Computed values

hexagonal BaCuP (P63/mmc), neutral Va_Cu center, 24-atom cell | RPBE | density of states within about 0.4 eV of the Fermi level 0.277 states/eV per atom
monoclinic ordered Sn0.5Ge0.5Se2 (P2/m), neutral Ge_Sn center, under +1.5% of biaxial strain in the (100) plane ({0001} on the underlying hexagonal axes), 24-atom cell | LDA | density of states within about 0.4 eV of the Fermi level 0.337 states/eV per atom
tetragonal SiAl7 (P4/mmm) | PBE (remark: doubtful) | density of states within about 0.4 eV of the Fermi level 0.367 states/eV per atom
L12 Ag3In (Pm-3m) | PBEsol (remark: doubtful: the k-mesh, or the interpolation on it, may be too coarse) | density of states within about 0.4 eV of the Fermi level 0.298 states/eV per atom